Within r²SCAN, an O atom (bonded to 1 In, 1 Ga and 1 Zn; 2.46 Å from the defect) at interstitial H (charge -1; as H on metal; nearest metals Ga at 1.5 Å, Zn at 2.3 Å, Ga at 2.5 Å, Ga at 2.9 Å and Zn at 3.0 Å) in InGaZnO$_4$ in the amorphous phase (remark: not checked against measurements; a learned potential made the glass; the structure isn't a minimum in HSE06; usually not the lowest form at this charge; without the cell's charged background, about 0.2 eV higher per unit of positive charge; with the core hole its sign may differ) is found to have an initial-state O 1s core-level shift (CLS) from the mean O binding energy in the defect-free film of 0.05 eV and a defect-induced initial-state shift in the O 1s binding energy of the same atom of 0.14 eV.